Computed values

With GGA-PBE, we obtain for the orthorhombic ordered Hf0.5Zr0.5Si(010) surface (Pmc2_1) (thickness t = 5.3 Å) a WF of 4.0 eV.
Calculations on a (110)-oriented slab of PbBi (slab thickness ca. 12 Å, Miller indices {100} in the underlying cubic lattice, In substitution at the outermost Pb positions) with GGA-PBE yield a WF of 3.8 eV.
Calculations on the tetragonal NbW4(110) surface (I4/mmm) (thickness t = 6.7 Å) with GGA-PBEsol yield a WF of 4.8 eV.
With r²SCAN, we obtain for the (001) surface of TiSe (Pnma) (9.3 Å film) a WF of 4.0 eV.